Simulation summary

- Ge(100)-(2×1), with one SH and one H on each dimer, and every SH on the same side of the row, band of the Ge-S stretch of SH bonded to Ge (3 modes per cell) at the reacting site before the step S-H* + Hf(NMe2)4 → S-Hf(NMe2)3* + HNMe2, 1.3 nm² cell: r2SCAN+rVV10 harmonic wavenumber of the band's lowest mode 369 cm-1, harmonic wavenumber of the band's highest mode 377 cm-1
- hydroxylated α-cristobalite SiO$_2$(101) (single silanols, 4.9 OH/nm²), band of the Si-O stretch of O bonded to Ge and Si (mixed with the bend of OH bonded to Ge; Ge-O stretch of O bonded to Ge and Si; 2 modes per cell) at the reacting site before the step Ge-O-H* + HfCl4 → Ge-O-HfCl3* + HCl (earlier: GeCl4 binds at O-H and loses Cl as HCl, then H2O replaces the grafted group's Cl with OH, releasing HCl (three times)), slab model with a cell area of 1.6 nm²: r2SCAN+rVV10 (remark: such values missed their lab check in r2SCAN+rVV10) harmonic wavenumber of the band's lowest mode 1108 cm-1, harmonic wavenumber of the band's highest mode 1139 cm-1, harmonic wavenumber (as seen by a field normal to the surface) 1132 cm-1, harmonic wavenumber (as seen by a field parallel to the surface) 1114 cm-1
- Si(110) with adsorbed H covering the rest of the surface, band of the antisymmetric deformation of CH3 bonded to Si (mixed with the antisymmetric deformation of CH3 bonded to Ga; 2 modes per cell) at the reacting site after the step Ga(CH3)3(g) → Ga(CH3)2* + CH3* (at two bonded surface atoms (bare Si and bare Si)), slab model with a cell area of 1.3 nm²: r2SCAN+rVV10 (remark: the product may have lower forms) harmonic wavenumber of the band's lowest mode 1430 cm-1, harmonic wavenumber of the band's highest mode 1435 cm-1
- clean Mo(110), band of the umbrella of CH3 bonded to two Mo and Pt (mixed with the umbrella of CH3 bonded to Pt; 2 modes per cell) at the reacting site after the step Pt(MeCp)Me3 → Pt(MeCp)Me2* + Me*, slab model with a cell area of 1.1 nm²: r2SCAN+rVV10 (remark: such values missed their lab check in r2SCAN+rVV10; other bonds also changed, which the equation doesn't show; the product may have lower forms) harmonic wavenumber of the band's lowest mode 1176 cm-1, harmonic wavenumber of the band's highest mode 1188 cm-1